First-principles data

Task: estimate the r2SCAN with HSE06 band edges result for a nitrogen vacancy in tetragonal Hf2ON2 (I4/mmm, #139) (in the growth that favours it most) (remark: further charges may be stable).
Answer: defect formation energy at the valence band maximum (q = +2) -0.83 eV and defect formation energy at the valence band maximum (q = +1) 0.30 eV

Task: estimate the DFT-r2SCAN result for monoclinic Ba6RhAg2Au (P2_1/c, #14).
Answer: magnitude of e²qQ/h at the Au site 65.0 MHz and highest pure quadrupole resonance frequency of gold 36.7 MHz

Q: What does DFT-r2SCAN give for monoclinic Fr3BiF7 (Cm, #8)?
A: The shortest Bi–F bond length is 2.17 Å and the shortest Fr–F bond length is 2.96 Å.

Q: What does DFT-r2SCAN give for BiAlIrO6 (P-31c)?
A: The electric field gradient Vzz at Ir is 6.42 ×10²¹ V/m², the ηQ(Ir) is 0.23, the magnitude of e²qQ/h at the Ir site is 127 MHz and the highest pure quadrupole resonance frequency of iridium is 63.9 MHz.

Task: estimate the r2SCAN with spin–orbit coupling result for MnSnSb (Fddd).
Answer: mL(Mn) with spins along the c direction 0.044 μ_B, mL(Sb) with spins along the c direction 0.009 μ_B, m_orb(Mn) for M ∥ b 0.029 μ_B and m_orb(Sb) for M ∥ b 0.003 μ_B

Q: What does r2SCAN with spin–orbit coupling give for tetragonal HfMn3Pt12 (P4/mmm, #123)?
A: The mL(Hf) with spins along the c direction is 0.005 μ_B and the Hf orbital magnetic moment (spin quantization axis along a) is 0.008 μ_B.

Task: estimate the DFT-HSE06 result for an iron atom occupying an indium lattice site in rhombohedral BiInSe3 (R3m, #160).
Answer: transition level ε(-1/0) measured from the VBM 0.27 eV and transition level ε(-1/0) measured down from the CBM 0.95 eV

Task: estimate the HSE06 with spin–orbit coupling result for Ge4Se3S (P-1).
Answer: thermoelectric power of the undoped crystal along its lowest-resistivity direction at 600 K -731 μV/K, intrinsic thermopower along the second most conductive direction at 600 K -627 μV/K and intrinsic S at T = 600 K along the principal axis with the smallest σ -362 μV/K